Computed values

Ag2Al2Cu(010) surface [Immm], film thickness 7.8 Å / PBEsol / electronic density of states near the Fermi level (within about 0.2 eV) 0.392 states/eV per atom
CuZnS2 [Pmc21], (010) surface, 6.5 Å film / PBE / electronic density of states near the Fermi level (within about 0.2 eV) 0.917 states/eV per atom
PdPtSi4 [R-3m] / PBEsol / electronic density of states near the Fermi level (within about 0.2 eV) 0.464 states/eV per atom
Ag, (0001) film, about 7 Å thick, with Pd for the outermost Ag / WC / electronic density of states near the Fermi level (within about 0.2 eV) 0.930 states/eV per atom
NiSi2 [Fm-3m] / PBE / electronic density of states near the Fermi level (within about 0.2 eV) 0.294 states/eV per atom / average electron speed at the Fermi level 6.613 10⁵ m/s
C2SiW [R3m] / PBE / electronic density of states near the Fermi level (within about 0.2 eV) 0.402 states/eV per atom / average electron speed at the Fermi level 3.347 10⁵ m/s / isotropic shear modulus μ (Hill approximation) 115.5 GPa / Hill-averaged Young's modulus 294.9 GPa / elastic stiffness coefficient c11 415.8 GPa / elastic stiffness coefficient c12 127.0 GPa
NbCrP [Pnma], (001) surface, 3.7 Å film / PBE+rVV10L / electronic density of states near the Fermi level (within about 0.2 eV) 0.970 states/eV per atom / largest atomic spin magnetic moment 0.427 μB
BaFeCoAs2 [I-4m2], (100) surface, 5.9 Å film / optB86b-vdW (remark: doubtful) / electronic density of states near the Fermi level (within about 0.2 eV) 1.133 states/eV per atom
NbSn2(010) surface [Fddd], film thickness 7.4 Å / LDA / electronic density of states near the Fermi level (within about 0.2 eV) 0.717 states/eV per atom
K2NiF4-type O4Sr2V / PBEsol / electronic density of states near the Fermi level (within about 0.2 eV) 0.321 states/eV per atom / spin polarization around the Fermi energy 81.89 % / largest atomic spin magnetic moment 0.740 μB
As2Mo2O [R-3m] / r2SCAN / electronic density of states near the Fermi level (within about 0.2 eV) 0.634 states/eV per atom
AsNbPTa [Imm2] / PW91 / electronic density of states near the Fermi level (within about 0.2 eV) 0.157 states/eV per atom / average electron speed at the Fermi level 3.266 10⁵ m/s
Heusler Ni2MnSn [Fm-3m] / RPBE / electronic density of states near the Fermi level (within about 0.2 eV) 0.611 states/eV per atom / average electron speed at the Fermi level 4.698 10⁵ m/s / spin polarization around the Fermi energy -23.66 % / largest atomic spin magnetic moment 3.772 μB
HfN2Ti3 [Amm2] / PBEsol / electronic density of states near the Fermi level (within about 0.2 eV) 0.474 states/eV per atom
CuMgS2(100) surface [C2/m], film thickness 6.7 Å / RPBE / electronic density of states near the Fermi level (within about 0.2 eV) 0.527 states/eV per atom
CdI2-type ferrous bromide, two-dimensional (2D) nanosheet, thickness 1 layer / RPBE / electronic density of states near the Fermi level (within about 0.2 eV) 0.857 states/eV per atom / spin polarization around the Fermi energy -100 % / largest atomic spin magnetic moment 3.402 μB